Computed values

According to DFT-r2SCAN, Sr2MnTaO6 in Fm-3m, No. 225 has an energy of formation of -3.06 eV/atom.